monoclinic Gd2Ag2SeS3 in Cm | r2SCAN | net magnetic moment: 0.00 μB/atom
trigonal CrSnSbO6 in P-31c | r²SCAN+U | nearest neighbours (Cr–O): 1.98 Å | nearest neighbours (Sb–O): 1.98 Å | nearest neighbours (Sn–O): 2.09 Å
orthorhombic Li5Pd6Sn in Cmmm | r2SCAN | reflectance (450 nm): 57 % | reflectance (550 nm): 62 % | reflectance (633 nm): 65 % | reflectance (650 nm): 65 %
Zr2Ni3Ga in P63/mmc | r2SCAN | formation energy: -0.52 eV/atom
orthorhombic Sc4PtAu3 in Pmm2 | r2SCAN | unscreened plasma energy of free electrons: 3.76 eV | least unscreened plasma energy over polarisations: 3.13 eV | lowest plasmon: 12.18 eV | plasmonic quality −ε1/ε2 at 633 nm: 0.47 | sunlight absorbed by an opaque piece: 40 % | daylight through a 10 nm film: 38 %
monoclinic Li2FeCr(PO4)2 in P21/m | r²SCAN+U | largest spin moment within a sphere: 3.46 μB
rhombohedral Y3Pt8Ag in R3m | r2SCAN (remark: metallic, and in good metals electrons carry most of the heat) | bulk over shear modulus: 2.47 | longitudinal sound speed: 4.28 km/s | transverse sound speed: 2.19 km/s | mean sound speed: 2.46 km/s | Debye temperature: 278 K | minimum lattice thermal conductivity: 0.69 W/(m K)
tetragonal YCu2Sb2O4Se2 in I4/mmm | r²SCAN+rVV10 | states at the Fermi level per eV per atom of its element (Y 4d): 0.012 | states at the Fermi level per eV per atom of its element (Cu 3d): 0.32 | states at the Fermi level per eV per atom of its element (Sb 5s): 0.033 | states at the Fermi level per eV per atom of its element (Sb 5p): 0.048 | states at the Fermi level per eV per atom of its element (O 2p): 0.014 | states at the Fermi level per eV per atom of its element (Se 4p): 0.53
tetragonal La5Pt2Sn in I4/mcm | r2SCAN | shear modulus: 15.8 GPa | Young's modulus: 43.1 GPa | Poisson ratio: 0.37 | density: 8.33 g/cm³ | hydrostatic bulk modulus: 53.2 GPa | universal anisotropy index: 0.26
monoclinic NaBeInCl4 in P21/m | r²SCAN with spin–orbit coupling | valence spin splitting: 0.00 meV | valence spin splitting coefficient α: 0.00 eV Å | conduction spin splitting: 0.00 meV | conduction spin splitting coefficient α: 0.00 eV Å
Fe3TiSn2(PO4)6 in R3 | r²SCAN+U shifted to the HSE06 gap | refractive index at 589 nm (across c): 1.99 | refractive index at 589 nm (along c): 2.06
rhombohedral Sc8CSe4S3 in R-3m | r2SCAN | shear modulus: 67.0 GPa | Young's modulus: 164 GPa | Poisson ratio: 0.22 | density: 4.42 g/cm³ | hydrostatic bulk modulus: 99.5 GPa | universal anisotropy index: 0.29